When germane (I2_13, cubic) is calculated with r2SCAN+rVV10, the net moment is 0.00 μB/atom.
We ran HSE06 on Sr2Hf2Ta2O11 (P-1, triclinic) and found that its net moment is 0.00 μB/atom.
We ran r2SCAN on ordered Cs0.5K0.5Sn (P4_2/n, tetragonal) and found that its net moment is 0.00 μB/atom.
When Y4C2Cl5 (Immm, orthorhombic) is calculated with r2SCAN+rVV10, the net moment is 0.00 μB/atom.
We ran r2SCANh on Mn2TlAsTe (I4mm) and found that its net moment is 0.00 μB/atom.
When beryllium molybdate (I-4, tetragonal) is calculated with r2SCAN, the net moment is 0.00 μB/atom.
When KMnAlAs2 (I-4m2, tetragonal) is calculated with r2SCAN, the net moment is 0.00 μB/atom.
We ran r2SCAN+rVV10 on K2ReBr2Cl4 (I4/mmm) and found that its net moment is 0.00 μB/atom.
When Li2CoI2Cl2 (Cmmm, orthorhombic) is calculated with r2SCAN+rVV10, the net moment is 0.00 μB/atom.
When ZrTi2Al (Cmcm, orthorhombic) is calculated with PBE, the net moment is 0.00 μB/atom.
We ran r2SCAN on Nb6Co4Al3 (C2/m, monoclinic) and found that its net moment is 0.00 μB/atom.
We ran PBE on CsMoTeO6 (Imma, orthorhombic) and found that its net moment is 0.00 μB/atom.
We ran r2SCAN on Tl2HgHfTe4 (I-42m, tetragonal) and found that its net moment is 0.00 μB/atom.
We ran r2SCAN on Mg2TcO4 (C2/c, monoclinic) and found that its net moment is 0.00 μB/atom.
We ran PBE on cubic CaAuBi and found that its net moment is 0.00 μB/atom.
We ran r2SCAN on W2FeB6 (R-3m) and found that its net moment is 0.00 μB/atom.
When LiAgF4 (I-4) is calculated with r2SCAN, the net moment is 0.00 μB/atom.
When LiBeH3 (P2_1, monoclinic) is calculated with r2SCAN, the net moment is 0.00 μB/atom.
We ran r2SCAN on Na2ZrSnS4 (Cmmm) and found that its net moment is 0.00 μB/atom.
When Na2C2O5 (C2, monoclinic) is calculated with HSE06, the net moment is 0.00 μB/atom.
We ran r2SCAN on RbSrCd4 (Pmma, orthorhombic) and found that its net moment is 0.00 μB/atom.
We ran r2SCAN on Ce2MgFe2 (P4/mbm) and found that its net moment is 0.37 μB/atom.
We ran r2SCAN on NaFe5O8 (R3m, rhombohedral) and found that its net moment is 0.71 μB/atom.
When Eu2SeF2 (P-3m1) is calculated with r2SCAN+rVV10, the net moment is 2.80 μB/atom.